First-principles data

low-cristobalite SiO2(101) (single-silanol coverage: 4.9 nm⁻²), band of the bend of OH bonded to Si (mixed with the Si-O stretch of OH bonded to Si; motion of the slab's own bonds; 2 modes per cell) at the reacting site before the step O-HfBr3* + H → O-HfBr2* + HBr (earlier: HfBr4 binds at O-H and loses Br as HBr), lateral cell size 1.6 nm² by rev-vdW-DF2 (remark: such values missed their lab check in r2SCAN+rVV10; less sure, as it couples to atoms that were held) → harmonic freq. (intensity-weighted avg.) 854 cm^-1
clean Ir(111) surface, band of the antisymmetric deformation of CH3 bonded to N (mixed with the umbrella of CH3 bonded to N; the lower in wavenumber of 2 such; one mode per cell) at the reacting site after the step Ti(NMe2)4 → Ti(NMe2)3* + NMe2*, lateral cell size 1.0 nm² by PBEsol (remark: such values missed their lab check in r2SCAN+rVV10; the product may have lower forms) → harmonic vibrational frequency 1306 cm^-1
bare α-Al2O3(0001), band of the rock of CH3 bonded to Si (mixed with the antisymmetric Si-C stretch of CH3 bonded to Si; the 2nd highest in wavenumber of 4 such; one mode per cell) at the reacting site after the step SiMe3Cl → SiMe3* + Cl*, 1.4 nm² cell by PBEsol (remark: such values missed their lab check in r2SCAN+rVV10; other bonds also changed, which the equation doesn't show; the product may have lower forms) → harmonic vibrational frequency 770 cm^-1
GaN(10-10) passivated with one NH2 group on every outermost Ga and one H atom on every outermost N, band of the scissor of NH2 bonded to Ga (4 modes per cell) at the reacting site before the step N-H* + HfCl4 → N-HfCl3* + HCl, lateral cell size 1.0 nm² by r2SCAN+rVV10 → harmonic freq. (intensity-weighted avg.) 1558 cm^-1, harmonic frequency of the deuterated isotopologue (D replacing H) 1146 cm^-1
cubic Y2O3 in Ia-3, interstitial H next to interstitial H, charge 0, C1 symmetry, local vibrational mode: the 3rd highest of 6 by r2SCAN (remark: the structure may be metastable in r2SCAN) → harmonic frequency 1140 cm^-1, wavenumber ν̃ in the harmonic approximation for ²H on both H sites of the defect 818 cm^-1
clean Ru(0001) surface, gain peak (mostly the C-H stretch of CH3 bonded to N; the 3rd highest in wavenumber of 4 such) in the infrared difference spectrum (after less before, reacting groups only, field normal to the surface, 20 cm-1 line width) of the step Ta(NMe2)5 → Ta(NMe2)4* + NMe2*, lateral cell size 1.0 nm² by r2SCAN+rVV10 (remark: such values missed their lab check in r2SCAN+rVV10; the product may have lower forms) → harmonic vibrational frequency 2979 cm^-1
β-Si3N4(0001) with 6.0 NH2 and 6.0 NH per nm², band of the Ru-N stretch of NH bonded to Ru and Si (mixed with the skeletal bend at Si bonded to four N; one mode per cell) at the reacting site after the step N-H* + Ru(EtCp)(dmpd) → N-Ru(EtCp)* + Hdmpd (dmpd = 2,4-dimethylpentadienyl), 1.5 nm² cell by r2SCAN+rVV10 (remark: such values missed their lab check in r2SCAN+rVV10; the product may have lower forms; less sure, as it couples to atoms that were held) → harmonic vibrational frequency 671 cm^-1
4H-SiC in P6_3mc, no. 186, interstitial carbon neighboring a substitutional vanadium impurity at the silicon site, 4H polytype, charge +3, Cs symmetry, local vibrational mode: the 3rd highest of 4, mostly of atoms other than the defect's C, in a phonon gap by HSE06 at r2SCAN's lattice (remark: its lab check passed, but had no case like this) → harmonic frequency 686 cm^-1
HfZrO4 in Pc, interstitial H next to interstitial H, polar orthorhombic phase, Hf and Zr in alternate (001) planes, charge -2, C1 symmetry, local vibrational mode: the highest of 6 by PBEsol at r2SCAN's lattice → harmonic mode frequency ω (96-site supercell, Brillouin zone sampled at one point) 1628 cm^-1
zincblende GaAs, arsenic-site vacancy neighboring a substitutional nitrogen impurity at the arsenic site, charge +3, Cs symmetry, local vibrational mode: the 2nd highest of 3 by RPBE at r2SCAN's lattice → harmonic mode frequency ω (64-site supercell, Brillouin zone sampled at one point) 453 cm^-1
tungstenite (WS2) in P6_3/mmc, no. 194, hydrogen interstitial neighboring a tungsten-site vacancy, 2H polytype, at the measured lattice, charge -1, Cs symmetry, local vibrational mode: the 3rd highest of 3, a bend or wag of H across its bond to S by HSE06 (remark: the ground state's spin is unsure) → harmonic frequency 694 cm^-1
clean Mo(110) surface, band of the antisymmetric Mo-C stretch of C bonded to three Mo and O (mixed with the skeletal bend at C bonded to three Mo and O; one mode per cell) at the reacting site after the step W(CO)6 → W(CO)5* + CO*, lateral cell size 1.1 nm² by rev-vdW-DF2 (remark: such values missed their lab check in r2SCAN+rVV10; the product may have lower forms) → harmonic vibrational frequency 308 cm^-1
2H-AlN, nitrogen-site vacancy neighboring a substitutional boron impurity at the aluminum site, charge +3, Cs symmetry, local vibrational mode: the highest of 2 by RPBE at r2SCAN's lattice → harmonic frequency 990 cm^-1
hydroxylated monoclinic HfO2(-111), with 2.3 terminal OH and 2.3 bridging OH per nm², band of the rock of CH2 bonded to two C (mixed with the rock of CH3 bonded to C; one mode per cell) at the reacting site after the step O-H* + Ru(EtCp)(dmpd) → O-Ru(EtCp)* + Hdmpd (dmpd = 2,4-dimethylpentadienyl), 1.3 nm² cell by rev-vdW-DF2 (remark: such values missed their lab check in r2SCAN+rVV10; the product may have lower forms) → harmonic vibrational frequency 768 cm^-1
Si(100)-2×1 saturated with one OH and one H per dimer (OH groups aligned on one side of the row), band of the symmetric Hf-O stretch of O bonded to Hf and Si (mixed with the Si-O stretch of O bonded to Hf and Si; one mode per cell) at the reacting site after the step O-H* + O-HfCl3* → (O)2HfCl2* + HCl (earlier: HfCl4 binds at O-H and loses Cl as HCl), lateral cell size 1.2 nm² by rev-vdW-DF2 (remark: the product may have lower forms) → harmonic vibrational frequency 512 cm^-1
2×1-reconstructed (100) face of germanium with one hydrogen atom chemisorbed on every dimer atom, band of the rock of CH3 bonded to C (mixed with the rock of CH3 bonded to N; C-C stretch of CH3 bonded to C; the highest in wavenumber of 3 such; 2 modes per cell) at the reacting site after the step Ge-H* + Hf(NEtMe)4 → Ge-Hf(NEtMe)3* + HNEtMe, lateral cell size 1.3 nm² by r2SCAN+rVV10 (remark: the product may have lower forms) → harmonic freq. (intensity-weighted avg.) 1089 cm^-1